compound  symmetry  system  method  RMS displacement of K along one axis at 298 K (r2SCAN+rVV10) [angstrom]
Rb$_2$K$_2$MgP$_2$  R$\bar{3}$m, no. 166  element: K  r²SCAN+rVV10, harmonic  0.203